DFT results

With HSE06, we obtain for Al<sub>Mg</sub>-Va<sub>Mg</sub> in rock-salt MgO (charge +1, spin 1, about C2v symmetry, nucleus: Mg with 6 O at 2.04 to 2.15 Å, 2.15 Å from the atom with the most spin, mean of 4 alike) (remark: the isotropic part lacks core polarization) an isotropic part of the ²⁵Mg hyperfine tensor of 1.15 MHz and a ²⁵Mg axial hyperfine parameter b (A∥ = a + 2b) of -0.11 MHz.